Computed values

According to r²SCAN+rVV10, Pd on Mg's site in Mg3CdTe4 (P-43m) (an ordered alloy) (remark: the spin is unsure) has a number of unpaired electrons in the -1 charge state of 1, a number of unpaired electrons in the -2 charge state of 0.0 and a Pd local moment for q = -1 (PAW sphere) of 0.51 Bohr magnetons.

According to DFT (r2SCAN), Pd on Al's site in MgAl2O4 spinel (Fd-3m) (remark: the spin is unsure) has a number of unpaired electrons in the +1 charge state of 0.0, a number of unpaired electrons in the 0 charge state of 1, a number of unpaired electrons in the -1 charge state of 2, a number of unpaired electrons in the -2 charge state of 1, a number of unpaired electrons in the -3 charge state of 0.0 and a Pd local moment for q = 0 (PAW sphere) of 0.59 Bohr magnetons.